| Crystal | Space group | System | Theory | Remark | Result |
|---|---|---|---|---|---|
| Si | - | Mn_Si center, spin-polarized, total moment 2 μB at charge state +1 and 3 μB at charge state 0 | HISS | may be a broken-symmetry spin state; such values missed their lab check | structural relaxation energy of the q = +1 state from the atomic positions of the q = 0 state 0.13 eV; Huang-Rhys parameter for charge state +1, from the relaxed geometry of charge state 0 5.4; 1D effective phonon energy ħΩ, charge +1, +1/0 CCD 24 meV; structural relaxation energy of the q = 0 state from the atomic positions of the q = +1 state 0.12 eV; Huang-Rhys parameter for charge state 0, from the relaxed geometry of charge state +1 5.3; 1D effective phonon energy ħΩ, charge 0, +1/0 CCD 23 meV |
| monoclinic HfO2, space group P21/c, doped with chromium (6.25% of cation sites) and containing 1.56% compensating oxygen vacancies | - | fully relaxed, single Hf30Cr2O63 SQS | r2SCAN+rVV10 | - | mean Bader net atomic charge on chromium 1.87 e; mean Bader net atomic charge on hafnium 2.72 e; mean Bader net atomic charge on oxygen -1.35 e |
| gaseous TiCl3(StBu)⁻ | - | doublet, anion of: (tert-butanethiolato)trichlorotitanium | ωB97X-D3(BJ) | - | energy of zero-point vibrations 3.481 eV |
| gaseous SiI(OMe)3 | - | - | PBE0-D3(BJ) | - | total dipole moment 0.40 D; ε_HOMO -7.62 eV; calculated ΔE_HOMO-LUMO 7.38 eV; ZPE 342.0 kJ mol⁻¹; standard-state entropy at 298 K 461 J/(mol K); harmonic wavenumber of the strongest infrared band 1156 cm⁻¹ |
| a single H adatom on Cu(111) | - | - | RPBE | not checked against measurements | adatom adsorption energy, E_ads = E(slab+atom) − E(slab) − E(atom) -2.351 eV |
| the aqueous cleavage of the Si-O bond of Si(OSiH3)2(OH)-OSiH3 (a cluster model of SiO2) by water (helped by H3PO4) | - | 3 further explicit waters, etchant at 1 mol/L, associative path | r2SCAN-D4/SMD//B3LYP-D4 | this method missed its lab check; the change with temperature is unreliable | log10 of the Eyring rate constant per bond (s⁻¹) at 80 °C and 1 M etchant 2.5; log10 of the Eyring rate constant per bond (s⁻¹) at 160 °C and 1 M etchant 2.3 |
| dissociation of gaseous OsOCl3⁺ into OsCl3 and O⁺ | - | - | ωB97M-V//ωB97X-D3(BJ) | not checked against measurements | D(0 K) 9.27 eV |
| CH2C(C)CH/Mo(111) adsorption system | - | - | rev-vdW-DF2 | this method missed its lab check | formation energy referenced to gas-phase CH4 and H2 3.02 eV |
| P-doped silica glass (PSG, atomic P/Si = 1/8, Si32P4O74 supercell) | - | one NH3 molecule, guest in the most stable position of one cell, its centre 2.05 Å from the nearest atom of the empty glass, nearest guest–host pair N–Si at 1.99 Å | r2SCAN+rVV10 | not checked against measurements; the glass is a bond-switching model | dissolution energy (referenced to the free gas, negative if favorable) -0.75 eV; zero-point energy correction to the solution energy 0.17 eV |
| the reaction CH3C(CH3)OH* → CH3C(CH2)OH* + H* on Rh(111) | - | - | harmonic transition-state theory on r2SCAN+rVV10//rev-vdW-DF2 | the same calculation in rev-vdW-DF2 missed its lab check on barriers; the slab's lower magnetic state isn't used | base-10 logarithm of the forward reaction rate constant in s⁻¹ at 200 °C 8.6; base-10 logarithm of the forward reaction rate constant in s⁻¹ at 300 °C 9.4; base-10 logarithm of the forward reaction rate constant in s⁻¹ at 400 °C 9.9; log10 of the reverse reaction rate per site in s⁻¹ at unit coverages and 300 °C 6.0 |
| gas-phase reaction HfCl4 + Si(OCH3)(OSiH3)3 → Hf(CH3O)Cl3 + SiCl(OSiH3)3 | - | second reactant: a molecular model of a methoxy group; surface modeled: silica | transition-state theory with Eckart tunneling on ωB97M-V//ωB97X-D3(BJ) | not checked against measurements; another of the model's groups binds in the highest saddle, which may lie too low; overstated, as the saddle lies below the reactants | log10(k_∞/cm³ molecule⁻¹ s⁻¹) at 100 °C -17.8; log10(k_∞/cm³ molecule⁻¹ s⁻¹) at 200 °C -17.7; log10(k_∞/cm³ molecule⁻¹ s⁻¹) at 300 °C -17.5; log10(k_∞/cm³ molecule⁻¹ s⁻¹) at 400 °C -17.4 |
| rutile-structured TiO2 with 2 gallium substituted for titanium and 1 missing oxygen atom per 8 formula units | - | IrO2-clamped (101) epitaxial film, most stable arrangement identified, space group P1, ideal rutile axis convention, fixed-strain monodomain values at 0 K | GGA-PBEsol | the same calculation in r2SCAN+rVV10 missed its lab check; for one orientation of the dopants; undoped rutile TiO2 comes out much too soft | mean static relative permittivity 83.2; out-of-plane static dielectric constant 84.7; ε_s along a 114; static relative permittivity along the b axis 78.5; c-axis static κ 57.5 |
| InGaZnO4 in the R3m structure with 11.1% Hf occupancy of the Ga positions (dopant density 1.4×10²¹ cm⁻³) | - | non-SOC calculation, crystal with distinct Ga and Zn layers, ordered array of charge-neutral dopants, undoped lattice constants from r2SCAN | LAK on r2SCAN geometries | the same calculation in HSE06 missed its lab check | m*_opt ∥ c (undoped host, rigid bands, same n) 0.518 m_0; optical effective mass normal to c of the undoped host at the same electron density in the rigid-band approximation 0.444 m_0 |
| acid hydrolysis of the Si–O bond in the SiO2 cluster model Si(OH)2F-OSiH3 by aqueous H3O⁺ | - | 1 further explicit water, etchant at 1 mol/L, associative path | PBE0-D3(BJ)/SMD//B3LYP-D4 | this method missed its lab check; in ωB97M-V/SMD it lies below a neighboring minimum, so is no barrier from that side; with so few waters the separated reactants lie too high, so the etchant seems too reactive | ΔG at 25 °C from the separated reactants to the first transition state (Si–O bond formation with hydrogen transfer) 76.3 kJ mol⁻¹ |
| the reaction Ru(CH2CHCHCH2)(PhEt)* → Ru(PhEt)* + CH2CHCHCH2* on Ru(0001) precovered with 0.6 PhEt per nm² | - | 1.59 nm² cell, PhEt: ethylbenzene | optB88-vdW//rev-vdW-DF2 | the same calculation in rev-vdW-DF2 missed its lab check on clean surfaces' barriers; DFT didn't follow the whole path | transition-state energy relative to the adsorbed reactant 0.45 eV; E_TS − E(gas-phase reactant) -2.29 eV; transition-state destabilization relative to the clean surface, both energies referenced to the gas (positive = less stable) 0.37 eV |
| gaseous Al(C2H5)I2 | - | - | ωB97X-D3(BJ) | - | permanent dipole moment 1.84 D |
| TiN(111), with a full layer of O in the places of the next N, and H on one O in three | - | intact adsorbed AlCl3, coverage 1.08 per nm² | r2SCAN on r2SCAN+rVV10 geometries | an idealized termination | work function with the adsorbate present 5.22 eV |
| Ga dangling bond back-bonded to three N atoms near the interface of Si3N4 on the polar faces of GaN | - | 0.6 Å into the GaN from interface 1, the Ga face, (0001), of GaN against Si3N4, total charge 0, reaction: Ga-H → bare Ga + H on a nearby anion | r2SCAN meta-GGA | one path at one site in one model; a route with other bond changes is lower; only H's modes are counted; not checked against measurements | zero-point energy correction to the forward activation energy, with hydrogen -0.044 eV; zero-point energy contribution to the forward reaction barrier for deuterium -0.031 eV; zero-point contribution to the barrier of the back reaction with hydrogen -0.177 eV; zero-point shift of the backward barrier, ²H -0.125 eV; reaction ZPE change, products minus reactants, with ¹H 0.133 eV; difference in zero-point energy between products and reactants, with deuterium 0.094 eV |
| NiAs-type PtSb | - | r2SCAN-optimized geometry | HSE06 hybrid DFT | - | average carrier speed at the Fermi level 10.6 ×10⁵ m/s |
| S substituting for Co at the coincidence interface of Si-terminated CoSi2(111) with two sheets of graphene | - | a single solute atom per 1.10 nm², 3:7 in-plane cell ratio, misoriented by 10.9°, graphene strained 0.1%/0.1% | r2SCAN+rVV10 | not checked against measurements; an idealized interface, with no sites tried inside the graphene | free-surface segregation energy from a substitutional site in bulk CoSi2 (negative if bound) (solute on the graphene fracture surface) 2.25 eV |
| Nb | Im-3m | N trapped at a vacancy, N next to 6 Nb, including the vacancy's formation, N taken from N2 gas | r2SCAN+rVV10 on rescaled r2SCAN geometries | not checked against measurements | energy of solution ΔE_sol (ZPE not included) -0.33 eV; E_sol incl. r2SCAN ZPE -0.31 eV |
| Pca2_1 Hf0.5Zr0.5O2 (001) slab in vacuum (2 cation layers) | - | polar axis along c, alternating Hf and Zr planes, 2 H2O adsorbed per 26 Å² surface cell on each side | one-shot HSE06 on r2SCAN+rVV10 orbitals and geometries | not checked against measurements; it may have no barrier to the lower form; sensitive to the arrangement of H; only metastable; the k-mesh can miss a band edge | χ (bulk CBM, P⁺ surface) 0.52 eV; electron affinity from the bulk CBM at the negative polar surface 0.85 eV |
| tetragonal (P42/nmc) ZrO2 with Ba on 3.12% of the cation sites and compensating vacancies on 1.56% of the O sites | - | clamped to the polar phase's (001) plane at 0% biaxial strain, in its own lowest orientation, one quasi-random Zr31BaO63 cell | r2SCAN+rVV10 | - | mean Born charge of barium 2.83 e; mean Born charge of zirconium 5.40 e; mean Born charge of oxygen -2.70 e |
| amorphous InGaZnO4 (cooled at 270 K/ps) | - | Zn atom (bonded to 4 O at 1.97 to 2.06 Å), defect-free, quenched sample 4 | LAK on r2SCAN geometries | such values missed their lab check; a learned potential made the glass | C_Q (e²qQ/h) of ⁶⁷Zn 17.5 MHz |
| extra gallium atom in phosphosilicate glass with a 1:8 P-to-Si ratio | - | net charge +1, mean of the cells | r2SCAN meta-GGA | the glass is a bond-switching model | Bader charge on the gallium (Ga) atom before migration 0.87 e; net spin moment at the start of migration 0 Bohr magnetons; nearest-neighbor distance of Ga in the initial state of migration 2.08 Å; deformation energy of the glass, initial site of the hop 0.43 eV |
| polar orthorhombic (Pca21) ZrO2 with Nd on 6.25% of the cation sites and compensating vacancies on 1.56% of the O sites | - | stress-free, one quasi-random Zr30Nd2O63 cell, single domain, axis 1 the long one and 3 along the polarization as counted from fluorite | HSE06 hybrid DFT | not checked against measurements | 33 component of the piezoelectric stress tensor e -1.41 C m⁻²; 31 component of the piezoelectric stress tensor e -1.86 C m⁻²; 32 component of the piezoelectric stress tensor e -1.78 C m⁻²; 15 component of the piezoelectric stress tensor e -0.34 C m⁻²; 24 component of the piezoelectric stress tensor e 0.60 C m⁻² |
| the gas-phase reaction BMe2(NEtMe) → BMe2(NHMe) + C2H4 | - | - | CCSD(T)//PBE0-D3(BJ) | not checked against measurements | molar enthalpy of reaction, Δ_rH_m, at 298 K 71.8 kJ mol⁻¹ |
| pristine C54-TiSi2(001) | - | MoCl5 adsorbed on a full inhibitor layer of acetylacetone (enol) (bound by Hacac → C5H7O2* + H*; 2.6 per nm²), at a gas pressure of 10 Pa, in a 1.57 nm² simulation cell | transition-state theory on optB88-vdW//r2SCAN+rVV10 | not checked against measurements; each molecule is taken to wait as the bound ion; the adsorbed precursor is ionized, so this holds only at about one per cell; the slab has a lower form; with estimated vibrations | log₁₀ of the equilibrium fractional surface coverage of the undissociated molecule at 400 °C, reactions excluded 0.0 |
| amorphous In-Zn mixed oxide with a molar In-to-Zn ratio of 1:2 | - | Zn atom (with a share of the trapped electrons; neighbours O at 1.86, 1.87 and 1.95 Å; nearest metal Zn at 3.09 Å; 2.55 Å from the defect) at an O vacancy (charge 0; the missing O was bonded to 1 In and 3 Zn; nearest metals In at 1.3 Å, Zn at 1.7 Å, Zn at 2.4 Å, Zn at 2.6 Å and Zn at 3.5 Å) | r2SCAN meta-GGA | not checked against measurements; a learned potential made the glass; with the core hole its sign may differ | Zn 1s XPS binding energy shift (initial-state approximation) referenced to the mean of all Zn sites in the defect-free film 0.44 eV; Zn 1s binding energy shift in the initial-state approximation, relative to the same atom without the defect 0.53 eV |
| Ti | P63/mmc | 1/3[1-100](0001) slip, 2% in-plane biaxial compression | LDA on r2SCAN geometries | not checked against measurements | unstable stacking fault energy γ_usf with relaxation only normal to the slip plane 372 mJ/m²; generalized stacking fault energy (GSFE) at the end of the slip path, relaxed only normal to the fault plane 318 mJ/m² |
| heavily arsenic-doped 3C-SiC (F-43m) with 1.56% carbon-site substitution (7.6×10²⁰ cm⁻³) | - | periodically repeated neutral dopants, lattice constants fixed at the undoped r2SCAN values, no SOC | LAK on r2SCAN geometries | not checked against measurements | shift of the lowest split CBM level upon doping -0.273 eV; spectral weight of the lowest sublevel of the split CBM 32 %; energy shift on doping of the second-lowest component of the split conduction band minimum 0.000 eV; spectral weight of the second-lowest level formed by splitting of the conduction band edge E_c 66 % |
| an isolated pair of neutral Ru and Os atoms | - | lowest electronic state found, classical scattering by the repulsive part of the potential, by centre-of-mass energy | scalar-relativistic r2SCAN | not checked against measurements | elastic momentum-transfer cross section Q_m at 100 eV 4.76 Å²; elastic momentum-transfer cross section Q_m at 300 eV 3.28 Å²; elastic momentum-transfer cross section Q_m at 1000 eV 1.98 Å²; elastic momentum-transfer cross section Q_m at 3000 eV 1.12 Å² |